DFT results

- B2 ScAl (Pm-3m): r2SCAN shear modulus of elasticity 47.1 GPa, tensile modulus 119 GPa, Poisson's ratio 0.26, ρ 3.12 g/cm^3, modulus of hydrostatic compression 81.9 GPa, universal elastic anisotropy index 6.5
- SrMgZnF6 (P-31c): r2SCAN shear modulus of elasticity 29.8 GPa, tensile modulus 78.8 GPa, Poisson's ratio 0.32, ρ 3.87 g/cm^3, modulus of hydrostatic compression 73.2 GPa, universal elastic anisotropy index 1.1
- Ag₂IrBa₄ (C2/m, monoclinic): r2SCAN shear modulus of elasticity 10.8 GPa, tensile modulus 27.8 GPa, Poisson's ratio 0.28, ρ 5.84 g/cm^3, modulus of hydrostatic compression 20.3 GPa, universal elastic anisotropy index 0.64
- V6NiRh (Pm-3): r2SCAN shear modulus of elasticity 105 GPa, tensile modulus 273 GPa, Poisson's ratio 0.30, ρ 7.50 g/cm^3, modulus of hydrostatic compression 224 GPa, universal elastic anisotropy index 0.24
- CuSrSi (P-6m2, hexagonal): r2SCAN shear modulus of elasticity 29.5 GPa, tensile modulus 76.6 GPa, Poisson's ratio 0.30, ρ 4.39 g/cm^3, modulus of hydrostatic compression 62.1 GPa, universal elastic anisotropy index 0.23
- Ge₂Sb₂S₅ (P-3m1, trigonal): r2SCAN+rVV10 shear modulus of elasticity 19.0 GPa, tensile modulus 46.9 GPa, Poisson's ratio 0.23, ρ 4.44 g/cm^3, modulus of hydrostatic compression 24.6 GPa, universal elastic anisotropy index 2.2
- PdCa₂H₆ (I4/mmm, tetragonal): r2SCAN shear modulus of elasticity 45.6 GPa, tensile modulus 111 GPa, Poisson's ratio 0.22, ρ 3.57 g/cm^3, modulus of hydrostatic compression 65.5 GPa, universal elastic anisotropy index 0.18
- La6Ge2PSe3 (C2/m): r2SCAN+rVV10 shear modulus of elasticity 40.6 GPa, tensile modulus 102 GPa, Poisson's ratio 0.25, ρ 5.92 g/cm^3, modulus of hydrostatic compression 68.4 GPa, universal elastic anisotropy index 1.1
- SnCr₄S₈ (F-43m, cubic): r2SCAN shear modulus of elasticity 33.0 GPa, tensile modulus 83.7 GPa, Poisson's ratio 0.27, ρ 3.79 g/cm^3, modulus of hydrostatic compression 60.4 GPa, universal elastic anisotropy index 0.43
- Ag₂Pd₄La₃ (C2/m, monoclinic): r2SCAN shear modulus of elasticity 15.5 GPa, tensile modulus 43.6 GPa, Poisson's ratio 0.41, ρ 8.50 g/cm^3, modulus of hydrostatic compression 75.1 GPa, universal elastic anisotropy index 2.0
- MnNa₂O₂ (C2/c, monoclinic): r2SCAN+U shear modulus of elasticity 31.3 GPa, tensile modulus 81.0 GPa, Poisson's ratio 0.29, ρ 3.32 g/cm^3, modulus of hydrostatic compression 63.7 GPa, universal elastic anisotropy index 0.74
- UOBr₄ (I4/m, tetragonal): r2SCAN+rVV10 shear modulus of elasticity 11.8 GPa, tensile modulus 29.9 GPa, Poisson's ratio 0.26, ρ 5.25 g/cm^3, modulus of hydrostatic compression 13.1 GPa, universal elastic anisotropy index 11
- C₁₄H₁₂F₁₂I₂N₂ (P-1, triclinic): r2SCAN+rVV10 shear modulus of elasticity 6.1 GPa, tensile modulus 16.0 GPa, Poisson's ratio 0.30, ρ 2.39 g/cm^3, modulus of hydrostatic compression 11.0 GPa, universal elastic anisotropy index 6.4
- SnInAg₄ (F-43m, cubic): r2SCAN shear modulus of elasticity 23.3 GPa, tensile modulus 63.6 GPa, Poisson's ratio 0.37, ρ 9.11 g/cm^3, modulus of hydrostatic compression 78.8 GPa, universal elastic anisotropy index 0.87
- La5Sn3I (P63/mcm): r2SCAN shear modulus of elasticity 30.8 GPa, tensile modulus 77.1 GPa, Poisson's ratio 0.25, ρ 6.57 g/cm^3, modulus of hydrostatic compression 50.7 GPa, universal elastic anisotropy index 0.14
- Ga₈ZnAg₆ (R-3, rhombohedral): r2SCAN shear modulus of elasticity 14.8 GPa, tensile modulus 41.6 GPa, Poisson's ratio 0.41, ρ 7.88 g/cm^3, modulus of hydrostatic compression 72.6 GPa, universal elastic anisotropy index 0.83
- ZnNb₄C₂S (P-6m2, hexagonal): r2SCAN shear modulus of elasticity 104 GPa, tensile modulus 261 GPa, Poisson's ratio 0.26, ρ 7.25 g/cm^3, modulus of hydrostatic compression 177 GPa, universal elastic anisotropy index 0.38
- YCa₄Se₅ (I4/m, tetragonal): r2SCAN+rVV10 shear modulus of elasticity 40.5 GPa, tensile modulus 99.2 GPa, Poisson's ratio 0.23, ρ 4.26 g/cm^3, modulus of hydrostatic compression 60.2 GPa, universal elastic anisotropy index 0.68
- Ti4In2CN (P-3m1): r2SCAN shear modulus of elasticity 102 GPa, tensile modulus 248 GPa, Poisson's ratio 0.21, ρ 6.32 g/cm^3, modulus of hydrostatic compression 144 GPa, universal elastic anisotropy index 0.01
- corundum-type Tm₂S₃: r2SCAN shear modulus of elasticity 32.8 GPa, tensile modulus 86.7 GPa, Poisson's ratio 0.32, ρ 5.97 g/cm^3, modulus of hydrostatic compression 82.1 GPa, universal elastic anisotropy index 0.16 [experiment: Tm2S3 (phase not stated): density = 6.27 g/cm³ (pycnometry)]
- Sc₈AsSe₃S₄ (R-3m, rhombohedral): r2SCAN shear modulus of elasticity 55.6 GPa, tensile modulus 140 GPa, Poisson's ratio 0.26, ρ 4.36 g/cm^3, modulus of hydrostatic compression 95.8 GPa, universal elastic anisotropy index 1.0
- Sc2CBi (P63/mmc): r2SCAN shear modulus of elasticity 54.4 GPa, tensile modulus 138 GPa, Poisson's ratio 0.26, ρ 6.86 g/cm^3, modulus of hydrostatic compression 96.5 GPa, universal elastic anisotropy index 0.24
- Ba₇I₂Br₁₂ (P-6, hexagonal): r2SCAN+rVV10 shear modulus of elasticity 11.3 GPa, tensile modulus 30.0 GPa, Poisson's ratio 0.33, ρ 4.88 g/cm^3, modulus of hydrostatic compression 29.4 GPa, universal elastic anisotropy index 0.08
- Al₂CuIr₂VTi₂ (P-4m2, tetragonal): r2SCAN shear modulus of elasticity 95.8 GPa, tensile modulus 247 GPa, Poisson's ratio 0.29, ρ 9.51 g/cm^3, modulus of hydrostatic compression 194 GPa, universal elastic anisotropy index 0.74
- Al₂Pd₃Mg (P4/mmm, tetragonal): r2SCAN shear modulus of elasticity 53.8 GPa, tensile modulus 142 GPa, Poisson's ratio 0.32, ρ 7.44 g/cm^3, modulus of hydrostatic compression 133 GPa, universal elastic anisotropy index 1.0
- Bi3HfNbO9 (P21): r2SCAN shear modulus of elasticity 55.2 GPa, tensile modulus 131 GPa, Poisson's ratio 0.19, ρ 8.73 g/cm^3, modulus of hydrostatic compression 70.0 GPa, universal elastic anisotropy index 0.25
- Ca2MgP2 (Cmc21): r2SCAN shear modulus of elasticity 35.2 GPa, tensile modulus 86.4 GPa, Poisson's ratio 0.23, ρ 2.35 g/cm^3, modulus of hydrostatic compression 51.8 GPa, universal elastic anisotropy index 0.37
- ZnCs₃Cl₅ (I4/mcm, tetragonal): r2SCAN+rVV10 shear modulus of elasticity 9.6 GPa, tensile modulus 24.1 GPa, Poisson's ratio 0.26, ρ 3.58 g/cm^3, modulus of hydrostatic compression 16.5 GPa, universal elastic anisotropy index 0.62
- Ni₄TiMg (F-43m, cubic): r2SCAN shear modulus of elasticity 82.4 GPa, tensile modulus 213 GPa, Poisson's ratio 0.29, ρ 6.87 g/cm^3, modulus of hydrostatic compression 173 GPa, universal elastic anisotropy index 0.31
- Sc2InS (R-3m): r2SCAN shear modulus of elasticity 46.1 GPa, tensile modulus 116 GPa, Poisson's ratio 0.26, ρ 4.71 g/cm^3, modulus of hydrostatic compression 81.0 GPa, universal elastic anisotropy index 1.2
- Pd₃RhZr₈ (P4/mmm, tetragonal): r2SCAN shear modulus of elasticity 49.5 GPa, tensile modulus 132 GPa, Poisson's ratio 0.33, ρ 8.04 g/cm^3, modulus of hydrostatic compression 132 GPa, universal elastic anisotropy index 0.34
- AlIn₂F₉ (P321, trigonal): r2SCAN shear modulus of elasticity 39.6 GPa, tensile modulus 97.7 GPa, Poisson's ratio 0.23, ρ 3.85 g/cm^3, modulus of hydrostatic compression 53.2 GPa, universal elastic anisotropy index 6.1